Pm-3m LuMg(111) on P63/mmc MoTe2(0001); r2SCAN+rVV10; shortest interatomic distance across the interface: 2.89 Å; interfacial dipole: -1.27 eV
rhombohedral Pt2Te3(0001)/orthorhombic BaGeO3(001) junction; r2SCAN+rVV10; shortest interatomic distance across the interface: 3.06 Å; interfacial dipole: 0.686 eV
orthorhombic Co2Si(100)/monoclinic Ca3V2O8(100) junction; r2SCAN+rVV10; shortest interatomic distance across the interface: 1.80 Å; interfacial dipole: 0.611 eV
Fd-3m LiGa(110) on Fddd Sc2Te3(001); r2SCAN+rVV10; shortest interatomic distance across the interface: 2.68 Å; interfacial dipole: -1.12 eV
tetragonal MoB(001)/cubic SiGe(110) junction, lattice match 2; r2SCAN+rVV10; shortest interatomic distance across the interface: 2.08 Å; interfacial dipole: -0.0988 eV
hexagonal WN(0001)/tetragonal Ba2ZrS4(001) junction; r2SCAN+rVV10; shortest interatomic distance across the interface: 2.45 Å; interfacial dipole: 3.10 eV
hexagonal ZrNi3(0001)/hexagonal WSe2(0001) junction; r2SCAN+rVV10; shortest interatomic distance across the interface: 2.44 Å; interfacial dipole: 0.342 eV
P63/mmc Hf(10-10) on P21/m HfS3(001); r2SCAN+rVV10; shortest interatomic distance across the interface: 2.46 Å; interfacial dipole: -0.432 eV
monoclinic Pt5Se4(001)/tetragonal ZnSnP2(110) junction; r2SCAN+rVV10; shortest interatomic distance across the interface: 2.33 Å; interfacial dipole: 0.349 eV
cubic YPd3(111)/hexagonal ScAl3C3(0001) junction; r2SCAN+rVV10; shortest interatomic distance across the interface: 2.45 Å; interfacial dipole: 2.01 eV
cubic Au(111)/tetragonal CsN3(100) junction; r2SCAN+rVV10; shortest interatomic distance across the interface: 2.43 Å; interfacial dipole: 1.34 eV
cubic Ta(110)/cubic Li2O(111) junction; r2SCAN+rVV10; shortest interatomic distance across the interface: 1.99 Å; interfacial dipole: 4.00 eV